Simulation summary

the reaction Al(hfac)(CH3)2* → Al(CH3)2* + hfac* on Ru(0001), hfac: hexafluoroacetylacetonate by RPBE//rev-vdW-DF2 (remark: only an estimate, as no saddle converged; further bonds break past the saddle; the reactant is unbound in this method, so this means little) => energy barrier for the surface reaction from the adsorbed initial state 0.85 eV
detachment of the CCHCHCHCH ring from Mo(cyclo[CCHCHCHCH])(CH2CHCH2)(CO)2* on Mo(321), with the ring and Mo(CH2CHCH2)(CO)2 both remaining adsorbed by optB88-vdW//rev-vdW-DF2 (remark: the same calculation in rev-vdW-DF2 missed its lab check; the saddle has no imaginary mode on a rigid slab) => energy barrier for the surface reaction from the adsorbed initial state 0.42 eV